Within Boltzmann equation in r²SCAN+rVV10, CsRb2TaTe4 (space group Pnma) (temperature: 300) is found to have a r2SCAN BTE lattice thermal conductivity at 300 K, averaged over x, y and z of 0.25 W/(m K), a minimum over directions of the lattice thermal conductivity κl at 300 K from r2SCAN Boltzmann transport of 0.23 W/(m K), a lattice thermal conductivity anisotropy ratio κ_max/κ_min at 300 K (BTE, r2SCAN) of 1.12, an average frequency-normalised phonon broadening at 300 K from r2SCAN including dispersion interactions of 5.7 % and a relative coherence contribution to the lattice thermal conductivity at 300 K (dispersion-corrected r2SCAN) of 39 %. Within r²SCAN+rVV10, a (110)-oriented surface of As₄PdSe₈Tl₂ (space group Cm) is found to have a surface energy γ of 0.20 J/m².